HfSnN2 [R3m]; optB86b-vdW; calculated least direct gap: 1.66 eV
cubic IrNaS2 [Fd-3m, cubic]; r2SCAN+rVV10; static dielectric constant: 11
hexagonal Ga3Re [P63/m, hexagonal]; GGA-PBE; density: 8.34 g/cm³; energy above competing phases: 275 meV/atom; cohesive energy: 3.76 eV/atom; states at Fermi level: 0.40 per eV per atom
Ra2Ge [Fm-3m]; r2SCAN meta-GGA; volume: 47 Å³ per atom